Task: estimate the r2SCAN+rVV10 on r2SCAN geometries result for cleavage fracture on a (100) plane decorated with Ta_Cu substitutional defects in cubic Cu [Fm$\bar{3}$m, #225] (1 Ta per 4 primitive in-plane unit cells (planar density 3.92 × 10¹⁴ cm⁻²), electrically neutral cell, fracture plane between layers initially 1.79 Å apart) (remark: the same calculation in r2SCAN missed its lab check).
Answer: change in relaxed work of separation per Ta atom (bulk-to-surface segregation energy, negative if embrittling) 0.47 eV and relative change in relaxed work of separation with respect to the pure crystal 7.2 %